Calculated properties

formula	symmetry	system	theory	remark	result
Y₆Zn₅Al	Cmmm	Al_Y (q = 0) defect (next to 1 Al and 7 Zn), cell size N_atoms = 36	r2SCAN+SOC	-	density of states within about 0.4 eV of the Fermi energy 0.671 states/eV per atom
MnGaSn	-	thin film exposing the (001) face, slab thickness of about 12 Å	HSE	doubtful	work function φ 4.74 eV
orthorhombic lanthanum gallate	-	Eu_La defect, site fraction 1/8	GGA-PBEsol	-	energy of substitution 1.69 eV
Pd₅InGe	P4/mmm	-	r²SCAN	-	a-axis lattice constant 4.021 Å; cell length c 6.975 Å